At the r2SCAN meta-GGA level, Cu2InGaSe4 (copper indium gallium selenide) (I-4) shows a formation energy of -0.56 eV/atom. According to r2SCAN meta-GGA, CeYH4 (P4/mmm) has a formation energy of -0.73 eV/atom. At the r2SCAN meta-GGA level, CrGa4Ge (chromium gallium germanide) (Pnnm) shows a formation energy of 0.00 eV/atom. According to r2SCAN meta-GGA, the Nd-Zr-Ta compound NdZr3Ta2 (C2/m) has a formation energy of 0.07 eV/atom. According to r2SCAN+rVV10, Bi3OS2I3 (P31m) has a formation energy of -0.54 eV/atom. At the r2SCAN meta-GGA level, Na4MoSe5 (sodium molybdenum selenide) (P1) shows a formation energy of -0.94 eV/atom. According to r2SCAN+rVV10, SbSeS (C2/m) (spin-paired calculation) has a formation energy of -0.25 eV/atom. According to r2SCAN meta-GGA, NiNb2N4 (nickel niobium nitride) (C2/m) has a formation energy of -0.72 eV/atom. At the r2SCAN meta-GGA level, the Fe-Co-Pt compound Fe6CoPt (P4/mmm) shows a formation energy of -0.16 eV/atom. According to r2SCAN+U, KBaLaTi2ReO9 (P4mm) has a formation energy of -3.04 eV/atom. According to r2SCAN meta-GGA, Al3NbO6 (C2/m) has a formation energy of -3.06 eV/atom. At the r2SCAN+rVV10 level, rhombohedral aluminum carbide shows a formation energy of -0.23 eV/atom. Experiment gives Al4C3 (R-3m) a formation enthalpy of -215.8 kJ/mol (298 K). At the r2SCAN meta-GGA level, the Cr-Mn-Ir-Pt compound Cr2Mn2Ir3Pt (Pmm2) shows a formation energy of -0.38 eV/atom. At the r2SCAN meta-GGA level, NaNbO3 (P63/mmc) shows a formation energy of -2.21 eV/atom. In experiments on NaNbO3 (orthorhombic, Pbcm), the formation enthalpy is -1287 kJ/mol (298 K). At the r2SCAN meta-GGA level, BiHg3Se4I (P63mc) shows a formation energy of -0.31 eV/atom. According to r2SCAN+rVV10, Ni2Sb2Se5 (P2_1/m) has a formation energy of -0.27 eV/atom. At the r2SCAN+rVV10 level, AlSnAsO4 (P2_1/c) shows a formation energy of -2.01 eV/atom. At the r2SCAN+rVV10 level, BiNiO2F (P4mm) shows a formation energy of -1.61 eV/atom. At the r2SCAN meta-GGA level, Ga9O8 (C2/m) shows a formation energy of -1.52 eV/atom. At the r2SCAN meta-GGA level, the Ho-Hf-Os compound Ho3Hf5Os8 (Pm-3m) shows a formation energy of -0.53 eV/atom. At the r2SCAN meta-GGA level, FrWCl7 (P212121) shows a formation energy of -1.22 eV/atom. At the r2SCAN meta-GGA level, TaOsC (tantalum osmium carbide) (P3) shows a formation energy of -0.42 eV/atom. According to r2SCAN meta-GGA, Sr2ScCrAsO3 (P4/nmm) has a formation energy of -2.58 eV/atom. According to PBE0, Na4CaCd3Zr2O10 (P-1) has a formation energy of -2.21 eV/atom.